Computed values

* amorphous In-Zn oxide (In:Zn = 1:3), O atom (bonded to 1 In and 3 Zn at 1.95 to 2.28 Å), defect-free, quenched sample 4: LAK on r2SCAN geometries (remark: such values missed their lab check; a learned potential made the glass) ¹⁷O C_Q 3.08 MHz
* dissociative electron ionisation of an isolated TaH molecule (products: Ta, H⁺, 2 e⁻): CCSD(T)//ωB97X-D3(BJ) (remark: not checked against measurements; a ground state's spin is unsure; an atom's spin-orbit lowering may be too small) E_th (thermochemical, 0 K) 15.96 eV